We ran transition-state theory on r2SCAN+rVV10 on the reaction SiH4(g) + Cl* → SiH3* + HCl(g) (exchange with a surface group; the two bonds swap partners) at a surface Ge atom on Ge(001)-(2×1):Cl (surface cell area 2.56 nm²) (remark: not checked against measurements) and found that its log10 of the rate in s⁻¹ per unoccupied site for gas-phase reactant at 1 Torr crossing the barrier at 300 °C is -9.0, its log10 of the rate in s⁻¹ per unoccupied site for gas-phase reactant at 1 Torr crossing the barrier at 400 °C is -7.2 and its log10 of the rate in s⁻¹ per unoccupied site for gas-phase reactant at 1 Torr crossing the barrier at 500 °C is -5.8.
When the reaction O-GaEt2* + NH3 → O-GaEt(NH2)* + C2H6 (co-reactant's ligand exchange; following O-H* + GaEt3 → O-GaEt2* + C2H6; the grafted Ga is bonded to one O and one OH of the surface) on alpha-cristobalite SiO2 (101) surface, single silanol coverage 4.9 /nm² (surface cell area 1.63 nm²) is calculated with transition-state theory on rev-vdW-DF2//r2SCAN+rVV10 (remark: r2SCAN+rVV10 missed its lab check on barriers), the log10 of the rate in s⁻¹ per unoccupied site for gas-phase reactant at 1 Torr crossing the barrier at 200 °C is -0.4, the log10 of the rate in s⁻¹ per unoccupied site for gas-phase reactant at 1 Torr crossing the barrier at 300 °C is -0.1, the log10 of the rate in s⁻¹ per unoccupied site for gas-phase reactant at 1 Torr crossing the barrier at 400 °C is 0.2, the log10 of the surface reaction rate constant in s⁻¹, starting from the adsorbed state, at 100 °C is -1.9, the log10 of the surface reaction rate constant in s⁻¹, starting from the adsorbed state, at 200 °C is 1.0 and the log10 of the surface reaction rate constant in s⁻¹, starting from the adsorbed state, at 300 °C is 2.9.